Formula & Space group & Functional & Plasma frequency ω_p [eV] & rms Fermi velocity ⟨v_F²⟩^(1/2) [×10⁵ m/s] & λ × ρ_0 [×10⁻¹⁶ Ω m²] & Smallest principal plasma frequency [eV] & Highest plasma frequency ω_p in any direction [eV] & Product of resistivity and electron mean free path along the most favourable axis [×10⁻¹⁶ Ω m²] \\
\hline
Ag2 Y1 Zn10 & No. 69 & r2SCAN & 5.70 & 7.53 & 12.3 & 5.36 & 6.19 & 11.8 \\